DFT results

Formula & Space group & System & Theory & Remark & Result \\
\hline
orthorhombic VRh & Cmmm, no. 65 & - & vdW-DF-cx & - & DOS near E$_F$ (about ±0.4 eV) 0.913 states/eV per atom \\
Cd2 S1 Se4 Te1 & C2/m, No. 12 & 2:2 superlattice & revTPSS & doubtful: the k-mesh, or the interpolation on it, may be too coarse & DOS near E$_F$ (about ±0.4 eV) 0.143 states/eV per atom \\
tetragonal HfAg & P4/nmm, no. 129 & - & LDA & - & DOS near E$_F$ (about ±0.4 eV) 0.510 states/eV per atom \\
monoclinic ordered ZrTe$_{0.5}$Se$_{0.5}$ & P2$_1$/c, no. 14 & 2/2 superlattice & r2SCAN & - & DOS near E$_F$ (about ±0.4 eV) 0.412 states/eV per atom \\
monoclinic CuPtCo$_2$O$_4$ & P2/m, no. 10 & 1/1 superlattice & PBEsol & - & DOS near E$_F$ (about ±0.4 eV) 0.435 states/eV per atom \\
tetragonal TaAu$_3$Zn$_2$ & P4/mmm, no. 123 & - & v2-sregTM & - & DOS near E$_F$ (about ±0.4 eV) 0.391 states/eV per atom \\
tetragonal Sc$_2$Ni$_8$ZnAu & P$\bar{4}$m2, no. 115 & 1/1 superlattice & LDA (VWN) & - & DOS near E$_F$ (about ±0.4 eV) 0.914 states/eV per atom \\
tetragonal ordered Cd$_{0.5}$Hg$_{0.5}$S & P4/mmm, no. 123 & 3/3 superlattice & PBEsol & - & DOS near E$_F$ (about ±0.4 eV) 0.335 states/eV per atom \\
MnP-type iridium monosilicide & - & - & r2SCAN & - & DOS near E$_F$ (about ±0.4 eV) 0.422 states/eV per atom \\
L21 Co$_2$FeGa & - & - & LDA & - & DOS near E$_F$ (about ±0.4 eV) 0.674 states/eV per atom; spin polarisation in the vicinity of the Fermi level -34.26 %; highest spin magnetic moment among all atomic sites 2.662 μB; magnetocrystalline anisotropy energy (MAE, easy axis positive) 0.000 meV/atom; magnetocrystalline anisotropy energy density (positive for an easy axis) 0.000 MJ/m³; M$_{orb}$ for the most magnetic atomic species 0.054 μB \\
B2 Mo$_{0.5}$W$_{0.5}$ & Pm$\bar{3}$m, no. 221 & 1/1 superlattice & OFR2 & - & DOS near E$_F$ (about ±0.4 eV) 0.521 states/eV per atom \\
tetragonal Pt$_4$CoNi & P4/nmm, no. 129 & - & HSE06 & - & DOS near E$_F$ (about ±0.4 eV) 0.369 states/eV per atom; spin polarisation in the vicinity of the Fermi level -17.44 %; highest spin magnetic moment among all atomic sites 2.364 μB \\
α-tungsten & - & - & OFR2 & - & DOS near E$_F$ (about ±0.4 eV) 0.472 states/eV per atom \\
tetragonal Zr$_4$CN$_2$ & I$\bar{4}$m2, no. 119 & - & LAK & - & DOS near E$_F$ (about ±0.4 eV) 0.494 states/eV per atom \\
simple hexagonal tin & - & - & r2SCAN & - & DOS near E$_F$ (about ±0.4 eV) 0.455 states/eV per atom \\
hexagonal ScNbC$_2$ & P6$_3$/mmc, no. 194 & - & r2SCAN & - & DOS near E$_F$ (about ±0.4 eV) 0.252 states/eV per atom \\